GGA-PBEsol predicts that In₂GeTe [I-42d] has a calculated density of 5.53 g cm⁻³, an energy relative to competing phases of 44 meV/atom and a DOS at E_F of 0.00 per eV per atom. r2SCAN meta-GGA predicts that PrFe₂GeC [Cmcm] has a shear modulus of 69 GPa and a modulus of elasticity in tension of 172 GPa.